Crystal, Space group, Functional, Transverse speed of sound in a polycrystal [km/s], Elastic Debye temperature [K]
K2Ca2I5Br, Amm2, PET-OMat-S+D3(BJ) (machine-learned potential), 1.487, 147.4
Ba2Cu3O5, Cmmm, PBEsol, 2.756, 375.0
ordered Sc0.5In0.5N, Pmmn, PBEsol, 4.162, 604.1
ordered Ba0.75Sr0.25C2, C2, PBEsol, 1.640, 198.4